Calculated properties

Compound & Space group & Case & Functional & Remark & Result \\
\hline
orthorhombic TmAgSe$_{2}$(001) surface & P2$_{1}$2$_{1}$2$_{1}$ & thickness t = 6.8 Å & PBEsol & - & mean distance to the nearest neighbour 2.577 Å; distance between the film's outermost nuclei 6.479 Å; shortest distance between two atoms 2.495 Å \\
orthorhombic ScNb$_{2}$B$_{4}$(010) surface & Immm & thickness t = 8.4 Å & r2SCAN & - & mean distance to the nearest neighbour 2.055 Å; distance between the film's outermost nuclei 6.893 Å; shortest distance between two atoms 1.795 Å \\
D019 Ni$_{3}$In(10$\bar{1}$0) surface & - & thickness t = 9.1 Å & PBEsol & - & mean distance to the nearest neighbour 2.456 Å; distance between the film's outermost nuclei 7.721 Å; shortest distance between two atoms 2.338 Å \\
hexagonal Zr$_{2}$VFe$_{3}$(10$\bar{1}$0) surface & P6$_{3}$/mmc & thickness t = 8.7 Å & r2SCAN & doubtful & mean distance to the nearest neighbour 2.603 Å; distance between the film's outermost nuclei 7.343 Å; shortest distance between two atoms 2.425 Å \\
Ge3Se4 & C2/m & (110) surface, 10.7 Å film & PBEsol & - & mean distance to the nearest neighbour 2.479 Å; distance between the film's outermost nuclei 9.555 Å; shortest distance between two atoms 2.386 Å \\
Sm-type Li(0001) surface & - & thickness t = 7.4 Å & r2SCAN & - & mean distance to the nearest neighbour 2.960 Å; distance between the film's outermost nuclei 4.735 Å; shortest distance between two atoms 2.960 Å \\
orthorhombic HfZrBi(010) surface & Pnma & thickness t = 7.8 Å & r2SCAN & - & mean distance to the nearest neighbour 2.946 Å; distance between the film's outermost nuclei 6.401 Å; shortest distance between two atoms 2.917 Å \\
hexagonal SrAuP(11$\bar{2}$0) surface & P$\bar{6}$m2 & thickness t = 6.4 Å & r2SCAN & - & mean distance to the nearest neighbour 2.632 Å; distance between the film's outermost nuclei 4.525 Å; shortest distance between two atoms 2.404 Å \\
hexagonal Sc$_{3}$MnAl$_{3}$Si$_{2}$(10$\bar{1}$0) surface & P$\bar{6}$2m & thickness t = 22.8 Å & r2SCAN & not the ground state & mean distance to the nearest neighbour 2.625 Å; distance between the film's outermost nuclei 21.68 Å; shortest distance between two atoms 2.540 Å \\
orthorhombic Rb$_{2}$MgClBr$_{3}$(100) surface & Immm & thickness t = 5.0 Å & HSE06 & - & mean distance to the nearest neighbour 2.791 Å; distance between the film's outermost nuclei 3.412 Å; shortest distance between two atoms 2.374 Å \\
monoclinic Au$_{5}$Cu$_{4}$Ga$_{2}$(001) surface & C2/m & thickness t = 9.6 Å & r2SCAN & - & mean distance to the nearest neighbour 2.583 Å; distance between the film's outermost nuclei 8.024 Å; shortest distance between two atoms 2.547 Å \\
trigonal Al$_{2}$C(11$\bar{2}$0) surface & P$\bar{3}$m1 & thickness t = 7.7 Å & r2SCAN & - & mean distance to the nearest neighbour 2.008 Å; distance between the film's outermost nuclei 6.120 Å; shortest distance between two atoms 1.958 Å \\
cubic Zr$_{2}$Ir$_{6}$B(111) surface & Fm$\bar{3}$m & thickness t = 9.3 Å & r2SCAN & - & mean distance to the nearest neighbour 2.237 Å; distance between the film's outermost nuclei 6.965 Å; shortest distance between two atoms 2.055 Å \\
Ir3Pt & P4/mmm & (110) surface, 5.8 Å film & r2SCAN & - & mean distance to the nearest neighbour 2.654 Å; distance between the film's outermost nuclei 3.821 Å; shortest distance between two atoms 2.632 Å \\
tetragonal Hf$_{5}$RhSb$_{2}$(101) surface & I4/mcm & thickness t = 4.9 Å & r2SCAN & - & mean distance to the nearest neighbour 2.745 Å; distance between the film's outermost nuclei 3.564 Å; shortest distance between two atoms 2.561 Å \\
rhombohedral Sr$_{5}$Mg(10$\bar{1}$0) surface & R32 & thickness t = 4.0 Å & PBEsol & - & mean distance to the nearest neighbour 3.824 Å; distance between the film's outermost nuclei 2.556 Å; shortest distance between two atoms 3.652 Å \\
Y$_{4}$Ru$_{2}$Ag & - & (0001)-oriented film, thickness t ≈ 8 Å (ordered-cell indices), Gd substitution at the outermost Y sites & PBEsol & - & mean distance to the nearest neighbour 2.952 Å; height between the outermost atoms 6.059 Å; distance from a replaced site to the nearest atom of the rest of the film 3.014 Å \\
monoclinic ScInCrF$_{6}$(100) surface & C2 & thickness t = 11.6 Å & HSE06 & - & mean distance to the nearest neighbour 2.008 Å; distance between the film's outermost nuclei 11.03 Å; shortest distance between two atoms 1.864 Å \\
rhombohedral SrPdF$_{6}$(11$\bar{2}$0) surface & R$\bar{3}$m & thickness t = 7.3 Å & HSE06 & - & mean distance to the nearest neighbour 1.983 Å; distance between the film's outermost nuclei 6.325 Å; shortest distance between two atoms 1.881 Å \\
monoclinic FeAsO$_{4}$(001) surface & P2$_{1}$/c & thickness t = 11.0 Å & r2SCAN & not the ground state & mean distance to the nearest neighbour 1.708 Å; distance between the film's outermost nuclei 10.14 Å; shortest distance between two atoms 1.622 Å \\
Fe3Co2Pt & P-3m1 & (10-10) surface, 3.5 Å film & PBEsol & - & mean distance to the nearest neighbour 2.268 Å; distance between the film's outermost nuclei 2.377 Å; shortest distance between two atoms 2.164 Å \\
tetragonal LaCuIn$_{3}$(100) surface & I4mm & thickness t = 4.5 Å & r2SCAN & - & mean distance to the nearest neighbour 2.765 Å; distance between the film's outermost nuclei 2.829 Å; shortest distance between two atoms 2.625 Å \\
WCr3 & Fm-3m & (110) surface, 4.1 Å film & PBEsol & - & mean distance to the nearest neighbour 2.303 Å; distance between the film's outermost nuclei 2.126 Å; shortest distance between two atoms 2.265 Å \\
Hf2CoAu & P21/m & (010) surface, 6.2 Å film & r2SCAN & - & mean distance to the nearest neighbour 2.585 Å; distance between the film's outermost nuclei 4.282 Å; shortest distance between two atoms 2.507 Å \\
orthorhombic TiMo$_{11}$(010) surface & Cmmm & thickness t = 13.2 Å & r2SCAN & - & mean distance to the nearest neighbour 2.671 Å; distance between the film's outermost nuclei 11.03 Å; shortest distance between two atoms 2.617 Å \\
cubic K$_{2}$GeF$_{6}$(110) surface & - & thickness t = 11.6 Å & HSE06 & - & mean distance to the nearest neighbour 2.026 Å; distance between the film's outermost nuclei 11.10 Å; shortest distance between two atoms 1.782 Å \\
monoclinic Ru$_{2}$Si(001) surface & C2/m & thickness t = 10.8 Å & r2SCAN & - & mean distance to the nearest neighbour 2.373 Å; distance between the film's outermost nuclei 8.991 Å; shortest distance between two atoms 2.291 Å \\
tetragonal LaRhPtAl$_{2}$(100) surface & P4/nmm & thickness t = 4.3 Å & r2SCAN & - & mean distance to the nearest neighbour 2.477 Å; distance between the film's outermost nuclei 3.230 Å; shortest distance between two atoms 2.435 Å \\
V4Cr2Mn3 & P-3m1 & (11-20) surface, 8.0 Å film & r2SCAN & - & mean distance to the nearest neighbour 2.377 Å; distance between the film's outermost nuclei 6.041 Å; shortest distance between two atoms 2.316 Å \\
tetragonal Au$_{2}$Cu$_{2}$SnBi(100) surface & I4mm & thickness t = 8.4 Å & r2SCAN & - & mean distance to the nearest neighbour 2.653 Å; distance between the film's outermost nuclei 6.663 Å; shortest distance between two atoms 2.558 Å \\
rhombohedral HfInSe$_{2}$(11$\bar{2}$0) surface & R3m & thickness t = 5.4 Å & PBEsol & - & mean distance to the nearest neighbour 2.643 Å; distance between the film's outermost nuclei 4.266 Å; shortest distance between two atoms 2.547 Å \\
monoclinic GaAl$_{3}$N$_{2}$P$_{2}$(010) surface & Cm & thickness t = 5.2 Å & r2SCAN & - & mean distance to the nearest neighbour 1.969 Å; distance between the film's outermost nuclei 4.333 Å; shortest distance between two atoms 1.798 Å \\